Simulation summary

crystal; symmetry; system; experiment; theory; remark; result
Mo2InC; R3m; -; -; GAM; -; formation energy per atom 0.2 eV atom⁻¹
Hf6HgBi2; P-62m; -; -; TM; doubtful: it includes the strain energy of another functional's geometry; formation energy per atom -0.2 eV atom⁻¹
rock-salt GaN; Fm-3m; -; GaN (P63mc): density 6.1 g/cm³ (298 K); r2SCAN meta-GGA; -; "density 7.416 g cm⁻³; average nearest-neighbor distance 2.108 Å; length of lattice vector a 4.217 Å; average distance from the N site to its 6 nearest neighbors 2.108 Å"
tetragonal PtAu4Zn4; I4/mmm; -; -; DFT (PBEsol); -; calculated electronic band gap 0.0 eV
Ga4Al4AsPSb6; Cm; -; -; WC; -; DOS near E_F (about ±0.4 eV) 0.060 states/eV per atom
monoclinic Se; C2/c; (001)-plane biaxial strain: -0.5%; unstrained Se (hexagonal, P3121): band gap 1.77 eV; HSE06+D3(BJ); -; calculated electronic band gap 1.8 eV
tetragonal MgIn2Se4; P-42m; -; -; r2SCAN meta-GGA; -; bulk modulus K 35 GPa
tetragonal FeRh2In; P4/mmm; parallel magnetic moments; -; AM05; -; "DOS near E_F (about ±0.4 eV) 0.877 states/eV per atom; spin polarization near E_F -63.64 %; largest atomic spin magnetic moment 3.259 μB"
hexagonal CdSe; -; uniaxial strain ε = -2.4% along [1-100]; unstrained CdSe (P63mc): hole mass 0.6 m_e; OFR2; -; "hole eff. mass (directional harmonic avg.) 0.230 m0; total energy per atom referenced to zero strain 1.778 meV per atom; stress along the uniaxial loading direction (positive for tension) -0.907 GPa"
orthorhombic Ag7In; Pmmm; constrained to the Ag7Al lattice; -; DFT-LDA; -; DOS near E_F (about ±0.2 eV) 0.268 states/eV per atom
rhombohedral Y2Hf2Co3; R-3m; -; -; TM; -; DOS near E_F (about ±0.2 eV) 0.608 states/eV per atom
cubic Sc2Ru6B; Fm-3m; -; -; PET-MAD-S 1.6 (machine-learned potential); -; "C11 73.77 GPa; C12 271.2 GPa; C44 13.44 GPa"
monoclinic Al4N2PSb; Cm; -; -; r2SCAN+rVV10; -; atomic volume 16 Å³/atom
monoclinic Sr3MoO6; C2/m; -; -; HSE06 hybrid DFT; -; calculated minimum direct energy gap 3.787 eV
trigonal Sb4TeSe3Cl4; P3m1; (0001)-plane biaxial strain: -1.6%; -; HSE06+D3; -; "calculated minimum direct energy gap 1.698 eV; hole eff. mass (directional harmonic avg.) 1.012 m0; total energy per atom referenced to zero strain 2.452 meV per atom; average in-plane stress (σ_xx + σ_yy)/2 (tensile > 0) -0.816 GPa"
monoclinic Cu2SiSe3; Cm; Cm ordering, 50% unlike pairs; -; optB86b-vdW; -; "DOS near E_F (about ±0.4 eV) 0.313 states/eV per atom; ΔE relative to the Imm2 configuration 81.94 meV per atom"
hexagonal Ti5Ta; P-62m; uniaxial strain ε = -2.4% along [0001]; -; HSE12s; -; calculated electronic band gap 0.0 eV
Sn2ZrSeTe5; P3m1; -; -; rev-vdW-DF2; -; formation energy per atom -0.4 eV atom⁻¹
orthorhombic Cd4SSe3; Pmm2; -; -; PBEsol+D3(BJ); -; calculated minimum direct energy gap 0.512 eV
orthorhombic Al5As3Se3; Pmm2; -; -; mBJ; -; hole eff. mass (directional harmonic avg.) 1.146 m0
tetragonal CdSnTe2; P4/mmm; -; -; DFT-LDA; -; atomic volume 28 Å³/atom
tetragonal Rb3NaS2; P-4m2; -; -; HSE06 hybrid DFT; -; calculated minimum direct energy gap 2.938 eV
CuGaCl3Br; P1; -; -; DFT (PBEsol); -; electron band mass 0.47 m0
rhombohedral CdZn3Se3Te; R3m; -; -; PET-OMAD-S (machine-learned potential); -; "VRH shear modulus G 21.85 GPa; isotropic Young's modulus in the Voigt–Reuss–Hill (VRH) scheme 57.87 GPa; C11 88.20 GPa; C12 39.33 GPa; C13 34.69 GPa; C33 100.7 GPa"
orthorhombic FeC4O4; Ibam; -; -; rev-vdW-DF2; -; atomic volume 14 Å³/atom
trigonal AuNi2InSn4; P-3m1; -; -; DFT (PBEsol); -; "DOS near E_F (about ±0.2 eV) 0.410 states/eV per atom; VRH shear modulus G 37.88 GPa; isotropic Young's modulus in the Voigt–Reuss–Hill (VRH) scheme 99.67 GPa; C11 139.5 GPa; C12 69.43 GPa; C13 57.67 GPa"
monoclinic AlSbSe; Cm; -; -; r2SCAN+rVV10; -; formation energy per atom -0.6 eV atom⁻¹
trigonal In3NP2; P3m1; -; -; DFT (PBEsol); -; atomic volume 22 Å³/atom
triclinic Ca2MgMoO6; P-1; constrained to the Sr2MgMoO6 lattice; -; DFT (PBEsol); -; "average nearest-neighbor distance 2.030 Å; average distance from the Ca site to its 12 nearest neighbors 2.805 Å"
cubic CaV2O4; Fd-3m; -; -; r2SCAN meta-GGA; -; magnetic moment 0.6 Bohr magnetons per atom
TiCo8; I4/mmm; -2.4% uniaxial strain along [001]; -; r2SCAN meta-GGA; doubtful; magnetic moment 1.4 Bohr magnetons per atom
tetragonal Hf2CN; P4/nmm; -; -; DFT-LDA; -; DOS near E_F (about ±0.4 eV) 0.185 states/eV per atom